Simulation summary

low-density a-InGaZnO4 (ρ = 5.53 g/cm³), In atom (bonded to 6 O at 2.14 to 2.34 Å), pristine, quenched model 1; r²SCAN (remark: such values missed their lab check, which had only other elements; a learned potential made the glass); ¹¹⁵In quadrupolar coupling constant C_Q -155 MHz; EFG asymmetry parameter η 0.56